GaN [P63mc], ordered alloy with Sc on 1 of 6 Ga sites, wurtzite structure, neutral Ga5ScN6 cell of symmetry P31m, in tension along [0001], other stresses relaxed / DFT-r2SCAN / Ga-N bond length (most elongated bond of this type) under a tensile strain of 0%: 1.962 Å / Ga-N bond length (most elongated bond of this type) under a tensile strain of 1%: 1.972 Å / Ga-N bond length (most elongated bond of this type) under a tensile strain of 2.5%: 1.990 Å / Ga-N bond length (most elongated bond of this type) under a tensile strain of 5%: 2.025 Å / Ga-N bond length (most elongated bond of this type) under a tensile strain of 7.5%: 2.070 Å / Ga-N bond length (most elongated bond of this type) under a tensile strain of 10%: 2.130 Å